1. HfCl2F2 [#13]: r²SCAN+rVV10 electron density of states mass 2.6 m_e, effective density of conduction states at 300 K 1.1e+20 per cm³, distance to the next conduction band 0.09 eV, hole mass 3.4 m_e, hole density of states mass 11 m_e, effective density of valence states at 300 K 9.3e+20 per cm³
2. ZrCs3F7 [#8]: r2SCAN meta-GGA formation energy -3.5 eV/atom
3. RbKSiTe2S [C2/m]: r²SCAN+rVV10 mean Bader basin volume (Rb) 30.7 Å³, mean Bader basin volume (K) 23.2 Å³, mean Bader basin volume (Si) 11.7 Å³, mean Bader basin volume (Te) 54.9 Å³, mean Bader basin volume (S) 37.0 Å³
4. C26H34Br4Ru2 [#2]: r²SCAN+SOC valence spin splitting 0.00 meV, valence spin splitting coefficient α 0.00 eV Å, conduction spin splitting 0.00 meV, conduction spin splitting coefficient α 0.00 eV Å
5. Mn2TlCs3Br8 [#164]: r²SCAN+U+rVV10 nearest neighbours (Mn–Br) 2.44 Å, nearest neighbours (Tl–Br) 3.13 Å, nearest neighbours (Cs–Br) 3.44 Å
6. IrRu3V2 [#10]: r2SCAN meta-GGA mean interband ε2 from 800 to 2500 nm 61
7. NpTl3K2O6 [#12]: r2SCAN meta-GGA distance to the next valence band 0.58 eV
8. cobalt(II) tantalate [#150]: r²SCAN+U effective density of valence states at 300 K 7.4e+20 per cm³, distance to the next valence band of its spin 0.00 eV, distance to the valence top of the other spin 0.01 eV